CaLaRh4In2 (P-6m2), (11-20) surface, 9.1 Å film | PET-OMAD-S (machine-learned potential) | surface energy 1.1 J/m2
Co₄Pt₅Zn(110) surface (#123), 3.8 Å slab | HSE (remark: doubtful: it includes the strain energy of another functional's geometry) | surface energy 1.9 J/m2